Simulation summary

We ran HSE06 on Cd2 K1 Na1 P2 (Pmma) and found that its calculated band gap is 0.94 eV.